Q: What does DFT-r2SCAN give for trirutile magnesium ditantalate?
A: The lattice thermal conductivity along a at 300 K by the Boltzmann equation in r2SCAN is 7.05 W/(m K), the lattice thermal conductivity along b at 300 K by the Boltzmann equation in r2SCAN is 7.05 W/(m K), the lattice thermal conductivity along c at 300 K by the Boltzmann equation in r2SCAN is 6.26 W/(m K), the free path beyond which half of the heat is carried at 300 K by the Boltzmann equation in r2SCAN is 25.2 nm, the mean lattice thermal conductivity with one isotope of each element at 300 K by the Boltzmann equation in r2SCAN is 6.81 W/(m K) and the share of the heat-carrying phonons' scattering that is by four-phonon collisions at 300 K by the Boltzmann equation in r2SCAN is 12.0 %.